{"compound": "ferroelectric lithium metaniobate", "space_group": "R3c", "system": "(112̄0) face, slab thickness = 5.2 Å", "method": "DFT-PBE", "conduction band minimum below the vacuum level [eV]": 3.3, "lab value": "LiNbO3 (R3c): electron affinity = 1.5 eV"}
{"compound": "GeSb2Se4", "system": "neutral Se-on-Ge antisite in a sheet, 28-atom cell, from the pure elements", "method": "DFT-r2SCAN", "remark": "doubtful: it includes the strain energy of another functional's geometry", "E_form [eV]": 1.1}
{"compound": "Pt2S2SeTe", "space_group": "P3m1", "system": "neutral Se-on-Te antisite, 24-atom cell, from the pure elements", "method": "rev-vdW-DF2", "E_form [eV]": -0.2}
{"compound": "PbSb2O6-type calcium metaantimonate", "system": "(112̄0) face, slab thickness = 10.6 Å", "method": "r2SCAN+D4", "remark": "doubtful: it includes the strain energy of another functional's geometry", "surface energy γ [J/m2]": 1.6}
{"compound": "trigonal GaAlAsSb", "space_group": "P3m1", "method": "DFT-r2SCAN", "a-axis length [Å]": 4.163, "lattice constant c [Å]": 6.880, "mass per unit volume [g cm⁻³]": 4.718, "average nearest-neighbour interatomic distance [Å]": 2.514, "minimum nearest-neighbour distance [Å]": 2.472}
{"compound": "ScPdSb", "space_group": "Imm2", "system": "Au substituting for Pd, under +0.75% of biaxial strain in the (110) plane (on the ordered crystal's own axes), 1 in 8", "method": "DFT-PBE", "remark": "doubtful", "cell spin magnetic moment [Bohr magnetons]": 0.000, "largest atomic spin magnetic moment [Bohr magnetons]": 0.000}
{"compound": "trigonal Ga₂AlSb₃", "space_group": "P3m1", "system": "(112̄0) face, slab thickness = 4.3 Å", "method": "PBEsol+D3(BJ)", "VBM depth below vacuum [eV]": 4.8}
{"compound": "CaN2", "space_group": "I4/mmm", "system": "B substituting for N, 1 in 16", "method": "DFT-r2SCAN", "a-axis length [Å]": 3.608, "lattice constant c [Å]": 6.019, "average distance from the dopant site to its nearest neighbor [Å]": 1.293, "relative change in volume per atom [%]": 2.568}
{"compound": "tetragonal PbCdPF", "space_group": "P4/nmm", "system": "point defect Pb_P⁰, 32 atoms/cell", "method": "r2SCAN+rVV10", "theoretical energy gap between occupied and unoccupied states [eV]": 0.000}
{"compound": "trigonal Ti₂NbAl₃", "space_group": "P3̄m1", "system": "(101̄0) face, slab thickness = 15.6 Å", "method": "DFT-PBEsol", "average nearest-neighbour interatomic distance [Å]": 2.656, "separation of the film's two opposite outermost atomic planes [Å]": 14.51, "minimum nearest-neighbour distance [Å]": 2.598}
{"compound": "Pd2GeSi", "space_group": "P21/m", "system": "(010) surface, 7.0 Å film", "method": "PET-OMAD-S (machine-learned potential)", "surface energy γ [J/m2]": 1.4}
{"compound": "rhombohedral InGaZnO₄ (indium gallium zinc oxide)", "space_group": "R3m", "method": "DFT-r2SCAN", "volume per atom [Å^3/atom]": 12}